compound, symmetry, system, method, ¹⁴N quadrupole coupling constant e²qQ/h [MHz], local spin population from Voronoi analysis [electrons]
wurtzite GaN, P63mc, "Fe on Ga's site next to a vacancy of N, charge +3, spin 5/2, about C3v symmetry, nucleus: N with 4 Ga at 1.99 to 2.08 Å and 1 Fe at 2.33 Å, 2.33 Å from the atom with the most spin", r2SCAN on HSE06 geometries, 0.97, 0.134